Computed values

Calculations on MnNbO₆Sr₂ [I4/mmm] with DFT-r2SCAN yield a cell volume per atom of 12.5 Å³/atom.

With r2SCAN+rVV10, we obtain for Mn4Rh5Sb [C2/m] a cell volume per atom of 14.4 Å³/atom.

With DFT-HSE06, we obtain for Ba₂HgI₂O₂ [C2/m] a theoretical VBM–CBM gap of 4.20 eV.

Calculations on B₄Os₃Ta₅ [Pmmm] with DFT-PBE yield a mass per unit volume of 16.54 g cm⁻³, an energy above the convex hull of competing phases of 31 meV per atom, a cohesive energy Ec of 8.15 eV/atom and a total density of states (TDOS) at EF of 0.56 per eV per atom.

Calculations on CaLiN [Pnma] with evGW0 from r2SCAN yield an evGW0 direct band gap of 2.73 eV.

Calculations on Br₂OV [Imm2] with HSE06+D3 yield a largest local moment of 0.72 Bohr magnetons, a μ_0M_s of 0.00 T and an energy advantage of parallel spin alignment over the best alternative arrangement of -4 meV per magnetic atom.

Calculations on NaS₄Ti₂ [R3̄m] with DFT-r2SCAN yield a net magnetic moment μ of 0.14 μB/atom.

Calculations on A15 IrTi₃ [Pm3̄n] with DFT-PBEsol yield an E_f of -0.58 eV/atom.

Calculations on F₄KMgRb [P6̄] with PBE0 yield a theoretical direct gap Eg^dir of 8.97 eV, a mass per unit volume of 3.12 g cm⁻³ and an energy above the convex hull of competing phases of 81 meV per atom.

With r2SCAN+rVV10, we obtain for MnTe₂ [Pnnm] a mass per unit volume of 6.20 g cm⁻³, a cohesive energy Ec of 3.20 eV/atom and a total density of states (TDOS) at EF of 0.216 per eV per atom. In the lab, MnTe2 (Pa-3) shows a density of 6.15 g/cm³ (from lattice constant).

With DFT-r2SCAN, we obtain for AgLu₂ [I4/mmm] a net magnetic moment μ of 0.00 μB/atom.

Calculations on Ce3Cr2N6 [I4/mmm] with DFT-r2SCAN yield a rigidity modulus of 96 GPa and an E of 243 GPa.